ZnGeI6, sheet / LDA / min. optical phonon freq. at Γ (imag. as negative) 38.10 cm-1
rhombohedral bismuth selenide / MACE-MPA-0+D3(BJ) (machine-learned potential) / min. optical phonon freq. at Γ (imag. as negative) 42.53 cm-1
SnMoS4 (P-6m2, #187), under biaxial strain of -1.2% in the (0001) plane / LDA (remark: doubtful: the gap is so narrow that the bands may be crossed or inverted) / calculated band gap 0.02 eV
K5AgS3 (P-62m, #189) / PBE (remark: doubtful) / hole effective mass (harmonic mean over directions) 4.133 m_0